Simulation summary

compound  symmetry  observed  method  result
CoB (cobalt monoboride)  Pm$\bar{3}$m  CoB (orthorhombic, Pnma): density = 7.32 g/cm³  DFT-PBEsol  ρ 7.826 g/cc; average nearest-neighbor distance 2.126 Å; a-axis lattice constant 2.455 Å; B-site bond length averaged over the 8 nearest neighbours 2.126 Å
ScY2GaN4  R-3m  -  DFT-PBEsol  ρ 5.899 g/cc; average nearest-neighbor distance 2.277 Å; a-axis lattice constant 3.291 Å; lattice parameter c 31.38 Å; Y-site bond length averaged over the 6 nearest neighbours 2.362 Å
MoTi  Cmmm  -  DFT-PBEsol  ρ 7.756 g/cc; average nearest-neighbor distance 2.640 Å; a-axis lattice constant 3.138 Å; cell length b 4.622 Å; lattice parameter c 4.246 Å; Ti-site bond length averaged over the 8 nearest neighbours 2.717 Å
NbNiRuSi$_{2}$  I$\bar{4}$m2  -  DFT-PBEsol  ρ 7.515 g/cc; average nearest-neighbor distance 2.404 Å; a-axis lattice constant 3.685 Å; lattice parameter c 10.05 Å; Nb-site bond length averaged over the 16 nearest neighbours 2.982 Å